Calculated properties

At the RPBE ΔSCF on r²SCAN+rVV10 geometries level, a surface Ir atom (bonded to 9 Ir, and to O of the adsorbate; 1.2 Å below the adsorbate-free surface's top heavy atom) beside intact adsorbed SiMe3(OH) on (111) surface of iridium with 25% of its fcc hollows occupied by oxygen in a 2×2 superstructure (adsorption density 0.98 nm⁻²) (remark: its lab check passed, but had no case like this) shows an Ir 4f7/2 core-level binding energy relative to E_F (calibrated against one experimental peak) of 60.45 eV and a ΔE_B(Ir 4f7/2) relative to the substrate line of -0.36 eV.